Simulation summary

According to LAK, the (001) surface of FeAsS (P21/c) (8.0 Å film) (remark: doubtful) has a computed band gap of 0.00 eV. Measurements on bulk FeAsS (P21/c) find a band gap of 0.78 eV.
According to PBE, rocksalt gallium nitride (Fm-3m) has a computed band gap of 0.61 eV. As measured, GaN (phase not stated) has a band gap of 3.4 eV (direct, approximate).
At the optB88-vdW level, ordered W0.5Mo0.5O3 (Amm2) (remark: doubtful: the gap is so narrow that the bands may be crossed or inverted) shows a computed band gap of 0.04 eV.
According to GW (G₀W₀@PBE), AlInGa2As4 (P-42m) has a computed band gap of 1.15 eV.